First-principles data

r²SCAN predicts that a Zn atom (bonded to 4 O; 2.46 Å from the defect) at interstitial H (charge -1; as a hydroxyl; nearest metals Zn at 2.5 Å, In at 2.7 Å, Ga at 2.9 Å, In at 3.0 Å and In at 3.0 Å) in amorphous InGaZnO4 (cooled at 270 K/ps) (remark: not checked against measurements; a learned potential made the glass; it may ionize in a larger cell; metals trap two of the electrons, and in HSE06 such forms are almost never as stable as charge +1; without the cell's charged background, about 0.2 eV higher per unit of positive charge; with the core hole its sign may differ) has an initial-state Zn 1s binding-energy shift (relative to its element's mean in the defect-free film) of 0.10 eV and an initial-state Zn 1s binding-energy shift (relative to the same atom without the defect) of 0.06 eV.

GGA-PBEsol predicts that the band of the O-H stretch of OH bonded to two Hf (the 3rd highest in wavenumber of 3 such; one mode per cell) on a-HfO2 with 6.7 surface OH sites per nm² (simulation cell of 1.2 nm²) (remark: not checked against measurements; one small patch, and a learned potential made the glass; rough, from few k-points) has an infrared intensity (per cell, summed over both in-plane directions) of 72 km/mol.

CCSD(T)//ωB97X-D3(BJ) predicts that the gas-phase dissociative electron attachment e⁻ + YMe2 → YMe + CH3⁻ (remark: not checked against measurements) has a thermochemical threshold energy at 0 K of 2.19 eV.

r²SCAN predicts that Ir on Si's site in α-quartz SiO2 in P3221 (net spin 1 μB at charge -2 and 2 μB at charge -3, in a metastable form at charge -2) (remark: the spin is unsure; an unsure charge correction) has a mass-weighted displacement ΔQ between the charge states (-2/-3) of 4.45 amu^½ Å and a largest displacement of an atom between the charge states (-2/-3) of 0.40 Å.

ωB97X-D3(BJ) predicts that an intermediate formed when MoO2F2 undergoes gas-phase ligand exchange with AlCl3 to yield MoO2ClF and AlCl2F (on the singlet surface, new bonds made with the old ones still present) has an entropy at 298 K and 1 bar relative to the separated reactants of -151.9 J/(mol K) and a total Hirshfeld charge on the first reactant's atoms of 0.01 e.

transition-state theory on rev-vdW-DF2//r2SCAN+rVV10 gives the reaction [C2H3O2]* + HfCpCl3 → Cl* + [C2H3O2]Hf(C5H5)Cl2* (HfCpCl3 = trichloro(cyclopentadienyl)hafnium) at a full inhibitor layer of acetic acid (bound by AcOH → C2H3O2* + ½ H2; 7.6 per nm²), less one molecule per cell, on Ru(0001) (clean surface) (1.57 nm² slab cell, gas phase at 10 Pa) (remark: not checked against measurements; with estimated vibrations) a Arrhenius activation energy of the reaction from the adsorbed state (250 °C) of 0.97 eV, a log10 of the rate constant of the reaction from the adsorbed state in s⁻¹ (250 °C) of 2.4, a log10 of the reverse rate constant in s⁻¹ (250 °C) of -4.4 and a log10 of the reaction probability per collision (250 °C) of -13.2.

rev-vdW-DF2 gives Br in place of one Rh atom 1.8 Å below the Rh(100) surface (Br relaxes off the site) (remark: metastable, as the impurity lies over 1 eV lower away from the site) a height of Br above the clean surface's top atoms of -0.72 Å, a displacement of Br from the lattice site of 1.11 Å, a distance from Br to the nearest Rh of 2.37 Å, a Bader charge of Br of -0.07 e and a largest displacement of a host atom of 0.35 Å.

rev-vdW-DF2//r2SCAN+rVV10 predicts that Mo(CO)6 adsorbed on a full inhibitor layer of butylamine (bound by BuNH2 → C4H10N* + ½ H2; 5.9 per nm²), less one molecule per cell, on Mo(110) (clean surface) (supercell area of 1.54 nm²) (remark: not checked against measurements; it binds more strongly between the inhibitors; its electronic state is in doubt) has a molecular adsorption energy (negative if bound) of -0.40 eV.

DFT-LDA gives a 3-layer stack of α-In2Se3 (fourfold side down) in AbBcA BcCaB CaAbC stacking (stacking notation starts at the bottom, capitals mark anions) (remark: not checked against measurements; rough, as the gap is nearly or fully closed) a spacing between the facing atomic planes of layers 1 and 2 (from the bottom) of 2.745 Å and a spacing between the facing atomic planes of layers 2 and 3 (from the bottom) of 2.741 Å.

RPBE//r2SCAN+rVV10 predicts that the reaction Si-H* + Hf(NEtMe)4 → Si-Hf(NEtMe)3* + HNEtMe (ligand exchange on a hydrogen-ended surface) on Si0.5Ge0.5(100)-(2×1):H surface (one H per dimer atom) (surface supercell of 1.22 nm²) (remark: not checked against measurements; one random arrangement of the alloy) has an adsorption energy before reaction (negative if bound) of 0.59 eV, a reaction energy (from the separated reactants to the separated products) of 0.70 eV, a reaction energy (from the separated reactants to the separated products, at the best site found) of 0.53 eV, a reaction energy (from the separated reactants to the adsorbed products, before desorption) of 1.68 eV and a desorption energy of the gaseous product of -0.97 eV.

r2SCAN+rVV10//rev-vdW-DF2 gives the reaction SiH4* → SiH3* + H* on Mo/Si-terminated tetragonal MoSi2(110) (remark: the same calculation in rev-vdW-DF2 missed its lab check; the top lies below the separated reactants or products) an activation barrier from the adsorbed reactant of 0.03 eV and an energy of the transition state relative to the gas-phase reactant of -1.38 eV.

HSE06-D3(BJ)//r2SCAN+rVV10 gives the reaction SiCl2(g) → SiCl2* (addition to dangling bonds; the Si atom bridges the two sites) at the two atoms of the upper terrace's last dimer (bare Si and bare Si) on clean Si(001)-(2×1) with rebonded SB steps (surface supercell of 4.73 nm²) (remark: not checked against measurements; the steps were kept buckled, though a level form with spins is lower in some methods) a reaction energy (from the separated reactants to the product) of -2.73 eV.